Computed values

a 6-atom Co cluster on β-Si3N4(10-10) with 4.5 NH2 and 4.5 NH per nm², lowest flat-lying form; r2SCAN+rVV10 (remark: may include a change of the surface itself; the flat form isn't level); d_min(Co-Co) in the cluster: 2.18 Å; minimum distance to surface N atoms: 2.02 Å; net Bader charge of the cluster: -0.03 e; ms of the cluster (Hirshfeld, net): 12.0 μB; E_adh (vs. isolated cluster at its as-adsorbed geometry, positive if bound): 4.08 eV
Co_2 on clean AlN(10-10), minimum-energy surface-parallel geometry; r2SCAN+rVV10; d_min(Co-Co) in the cluster: 2.46 Å; minimum distance to surface N atoms: 2.17 Å; net Bader charge of the cluster: -0.16 e; ms of the cluster (Hirshfeld, net): 4.0 μB; E_adh (vs. isolated cluster at its as-adsorbed geometry, positive if bound): 4.65 eV